First-principles data

[mBEEF] RuTi3Zr2N6 in C2/m, monoclinic: density of states within about 0.4 eV of the Fermi level = 0.502 states/eV per atom
[DFT-r2SCAN] Ta2Fe3Sn in P63/mmc, neutral Ta vacancy, 36-atom cell: density of states within about 0.4 eV of the Fermi level = 0.760 states/eV per atom, spin polarisation near the Fermi level = 26.73 %, net spin moment of the cell = 37.38 μB, largest spin moment on one atom = 2.418 μB
[DFT (LDA)] Pd3Cu2AuPt2 in C2/m, monoclinic: density of states within about 0.4 eV of the Fermi level = 0.944 states/eV per atom
[DFT-r2SCAN] InCoTi2 in P-1, triclinic, Fe_Co, sublattice concentration 1/6 (remark: doubtful: the average over energy may be far from the value at the Fermi level itself, and can even change the other way): density of states within about 0.4 eV of the Fermi level = 0.785 states/eV per atom
[r2SCAN+SOC] ZnAu3 in R-3m, rhombohedral: density of states within about 0.4 eV of the Fermi level = 0.271 states/eV per atom
[DFT-HSE06] Ta2MoWIr6Co6 in Imm2 (remark: doubtful: the cells may be in different spin or electronic states, so their differences needn't come from the stated change): density of states within about 0.4 eV of the Fermi level = 0.407 states/eV per atom
[DFT-PBEsol] GaNi4Sc4Si3 in P2/m, monoclinic: density of states within about 0.4 eV of the Fermi level = 0.715 states/eV per atom, shear modulus (Hill average) = 81.55 GPa, Young's modulus (Hill average) = 206.0 GPa, highest zone-centre vibration of the computed cell = 425.8 cm⁻¹, energy of mixing from ScNiGa and ScNiSi in the Imma structure = 3.828 meV/atom, Poisson's ratio (Hill average) = 0.263
[DFT-r2SCAN] MgY3Rh8 in Cm: density of states within about 0.4 eV of the Fermi level = 0.740 states/eV per atom
[TM] Al2Pt7CaBa2 in R-3m, rhombohedral, neutral Pt_Al, 48-atom supercell: density of states within about 0.4 eV of the Fermi level = 0.417 states/eV per atom
[DFT-r2SCAN] MnV3Zr2 in R-3m, rhombohedral, Nb_Zr, sublattice concentration 1/8: density of states within about 0.4 eV of the Fermi level = 1.011 states/eV per atom
[revTPSS] SnPtS3Te in P3m1, N substituting for S (site 2 of 3), 1 in 12: density of states within about 0.4 eV of the Fermi level = 0.345 states/eV per atom
[OFR2] Zn2SrGeSi in I4mm, tetragonal, neutral Vac_Sr, 25-atom supercell: density of states within about 0.4 eV of the Fermi level = 0.219 states/eV per atom
[DFT-PBEsol] AlNb2C MAX phase in P6_3/mmc, hexagonal: density of states within about 0.4 eV of the Fermi level = 0.357 states/eV per atom
[DFT-HSE06] Bi3TlCs4 in Pmm2, orthorhombic: density of states within about 0.4 eV of the Fermi level = 0.271 states/eV per atom
[MS-PBEl] HfSc3C2S2 in P3m1, trigonal, neutral Vac_S (next to 6 Sc), 32-atom supercell: density of states within about 0.4 eV of the Fermi level = 0.315 states/eV per atom
[DFT-r2SCAN] TiTaNbRh in P4mm, Au substituting for Rh, 12.5% Au: density of states within about 0.4 eV of the Fermi level = 0.768 states/eV per atom
[DFT (LDA)] ZnRhY in P31m, trigonal: density of states within about 0.4 eV of the Fermi level = 0.512 states/eV per atom
[HISS] Zn6Au3Ca2 in P31m, trigonal: density of states within about 0.4 eV of the Fermi level = 0.333 states/eV per atom
[DFT-r2SCAN] Mg2Cu3P in P63/mmc, Ag substituting for Mg, 1 in 12: density of states within about 0.4 eV of the Fermi level = 0.193 states/eV per atom
[MS-B86bl] Al5Mo in R-3c, rhombohedral: density of states within about 0.4 eV of the Fermi level = 0.254 states/eV per atom
[DFT-PBEsol] BaCuBiAs in P4/nmm: density of states within about 0.4 eV of the Fermi level = 0.529 states/eV per atom
[DFT (LDA)] VNb3Ta2N6 in P-6m2, hexagonal, Pb_Nb (site 2 of 2), sublattice concentration 1/12: density of states within about 0.4 eV of the Fermi level = 0.310 states/eV per atom
[DFT-PBEsol] AlCuPt2 in Pmmm, orthorhombic, Zn_Cu, sublattice concentration 1/8: density of states within about 0.4 eV of the Fermi level = 0.235 states/eV per atom
[DFT-r2SCAN] Ti2CSi in P6_3/mmc, hexagonal, Sn_Si, sublattice concentration 1/8: density of states within about 0.4 eV of the Fermi level = 0.372 states/eV per atom